First-principles data

Y₆MnSn₂(101̄0) surface (P6̄2m) (film 14.0 angstroms in thickness) was studied in r2SCAN meta-GGA, where its mean density of states in a window of roughly ±0.2 eV centred on EF equals 0.668 states/eV per atom, its spin polarization near the Fermi level equals -66.74 % and its maximum site-projected spin moment equals 4.099 Bohr magnetons.
Within HSE06 hybrid DFT, the (10-10) surface of Y3PtAl3Si2 (P-62m) (5.9 Å film) is found to have a mean density of states in a window of roughly ±0.2 eV centred on EF of 0.258 states/eV per atom.
Within HISS, the (010) surface of Mg4La2PtPd (Amm2) (8.5 Å film) is found to have a mean density of states in a window of roughly ±0.2 eV centred on EF of 0.624 states/eV per atom.
AuZn₂Ga(110) surface (P4/mmm) (film 7.4 angstroms in thickness) was studied in r2SCAN meta-GGA (remark: doubtful), where its mean density of states in a window of roughly ±0.2 eV centred on EF equals 0.277 states/eV per atom.
Mg₃Y₃Pd₂Au(101̄0) surface (P6̄2m) (film 6.4 angstroms in thickness) was studied in r2SCAN meta-GGA, where its mean density of states in a window of roughly ±0.2 eV centred on EF equals 0.806 states/eV per atom.
Fe₃Pt₄Ni₂(100) surface (C2/m) (film 15.7 angstroms in thickness) was studied in DFT (PBEsol), where its mean density of states in a window of roughly ±0.2 eV centred on EF equals 1.010 states/eV per atom and its spin polarization near the Fermi level equals -44.76 %.
Within r2SCAN meta-GGA, TiNb₂B₂(101) surface (P4/mbm) (film 11.5 angstroms in thickness) is found to have a mean density of states in a window of roughly ±0.2 eV centred on EF of 0.670 states/eV per atom.
Mn₄FePtNi₄(110) surface (P4/m) (film 18.8 angstroms in thickness) was studied in WC, where its mean density of states in a window of roughly ±0.2 eV centred on EF equals 0.728 states/eV per atom, its spin polarization near the Fermi level equals -42.28 % and its maximum site-projected spin moment equals 4.213 Bohr magnetons.
Within r2SCAN meta-GGA, a (010) surface slab of TiRu₃Al₂ (slab thickness ca. 13 Å, Miller indices {110} in the underlying cubic lattice, Ge substitution at the outermost Al positions) is found to have a mean density of states in a window of roughly ±0.2 eV centred on EF of 0.468 states/eV per atom.
Zr₅Fe₄Rh (P4/mmm) was studied in r2SCAN meta-GGA, where its mean density of states in a window of roughly ±0.2 eV centred on EF equals 0.796 states/eV per atom, its spin polarization near the Fermi level equals -17.96 % and its maximum site-projected spin moment equals 2.079 Bohr magnetons.
Within r2SCAN meta-GGA, Fe₃CoNi(110) surface (P4mm) (film 5.2 angstroms in thickness) is found to have a mean density of states in a window of roughly ±0.2 eV centred on EF of 0.839 states/eV per atom, a spin polarization near the Fermi level of -64.99 % and a maximum site-projected spin moment of 3.165 Bohr magnetons.
Within r²SCAN+D3(BJ)+SOC, BaCaSb(100) surface (P4/nmm) (film 12.3 angstroms in thickness) is found to have a mean density of states in a window of roughly ±0.2 eV centred on EF of 0.973 states/eV per atom.